Calculated properties

compound, space group, theory, result
Co₂RuZnC, "P4/mmm, No. 123", r2SCAN, heat of formation 0.10 eV/atom
MnGaSn2S5, Cmc21, r2SCAN+rVV10, C11 110 GPa; C12 22.2 GPa; C13 35.0 GPa; C22 22.7 GPa; C23 12.1 GPa; C33 44.5 GPa